DFT results

## O-covered Mo(110) (0.50 ML, threefold sites, 2×1), surface Mo atom (bonded to O and 10 Mo, and to 2 C of the adsorbate; 1.0 Å below the adsorbate-free surface's top heavy atom) beside intact adsorbed (benzene)(1,3-cyclohexadiene)ruthenium, coverage 0.89 per nm²
r2SCAN on r2SCAN+rVV10 geometries results
remark: partly dissociated, with a bond stretched by over 18%; at best metastable, as a reacted form is lower
Bader charge on Mo in the ground state: 0.57 e
final-state partial charge on Mo from Bader analysis, including the charge of the core hole: 0.11 e